monoclinic ordered Ge0.8Si0.2C in #8, under uniaxial strain of +1.5% in the [010] direction; r2SCAN; longest distance from Ge to its first shell of neighbours 2.022 Å; mean transverse strain -0.296 %
trigonal ordered Hf0.5Ti1.5Ge in #164; r2SCAN (remark: doubtful: the average over energy may be far from the value at the Fermi level itself, and can even change the other way); density of states within about 0.4 eV of the Fermi level 0.626 states/eV per atom